{"formula": "H-terminated Si(100)-(2×1) with one H per dimer atom", "case": "reaction Si-H* + SiHCl3 → Si-Cl* + SiH2Cl2 (ligand's swap with surface hydrogen), 1.18 nm² cell", "xc": "HSE06-D3(BJ)//r2SCAN+rVV10 with a CCSD(T) cluster correction", "remark": "not checked against measurements", "pre-reaction adsorption energy (negative = energetically favorable) [eV]": -0.43, "ΔE_rxn (separated reactants → separated products) [eV]": -0.02, "energy of reaction with all products still adsorbed, relative to the isolated reactants [eV]": -0.33, "ΔE for desorption of the volatile product [eV]": 0.31}